crystal; case; functional; remark; result
cyclo[CCHCHCHCH] adsorbed on W(110); -; rev-vdW-DF2; -; "shortest C-W distance (adsorbate C, surface W) 2.17 angstrom; d_max(C-C) within the adsorbate 1.45 angstrom; longest C-H bond length in the adsorbate 1.12 angstrom"
fcc Ir(100) with 7.6 H atoms per nm², deposited at random and annealed; mean of 2 samples, 118 Å² surface cell; r²SCAN; not checked against measurements; "k∥-conserving fraction of electron reflection 0.76; interband reflection probability of electrons 0.24"
hydroxylated anatase TiO2(001), with 4.7 terminal OH per nm², after adsorbing 3.1 HF per nm²; 1.28 nm² cell; r2SCAN+rVV10; from a provisional projection; "mean F-Ti ICOHP for added F bonded to 1 Ti -5.45 eV; average covalent bond order ICOBI between F and Ti for newly added F bonded to 1 Ti 0.76"
amorphous In-Ga-Zn oxide (In:Ga:Zn = 4:2:3); O atom (neighbours Zn at 2.02 Å (which has 4 O), In at 2.04 Å (5 O), Zn at 2.11 Å (5 O), In at 2.12 Å (6 O)), defect-free, quenched sample 1; LAK ΔSCF on r2SCAN geometries; "not checked against measurements; a learned potential made the glass"; oxygen 1s core-level binding energy minus its mean value in the film without defects -0.70 eV